## cubic CoNi in Pm3̄m, No. 221
optB86b-vdW results
formation energy per atom: 0.2 eV atom⁻¹

## orthorhombic MnFe₈Pt₂Pd in Amm2, No. 38, under +2.25% shear between [001] and [010]
r²SCAN results
remark: not the ground state
calculated VBM–CBM gap: 0.0 eV

## monoclinic Sr₂Hg₂InGa₅ in C2, No. 5
PET-OMat-S (machine-learned potential) results
remark: without LO-TO splitting
highest optical phonon frequency at Γ: 184 cm⁻¹

## Ti2Ta2CoAl7 in Imm2, -1.5% biaxial strain in the (001) plane, other dimensions held
r²SCAN results
magnetic moment per atom: 0.1 μB per atom